Calculated properties

compound & symmetry & system & method & C vibrational energy ħω (lowest of three modes, frozen host lattice) [meV] & energy quantum of the second-highest of the three localised carbon vibrations with the host held fixed [meV] & vibrational quantum hν of C in a rigid host (stiffest of three modes) [meV] \\
\hline
NiSi2 & Fm-3m & C trapped at a vacancy of Si, C next to 4 Si, one Ni atom moved from its own site to a site of Si & DFT-r2SCAN & 71 & 71 & 90 \\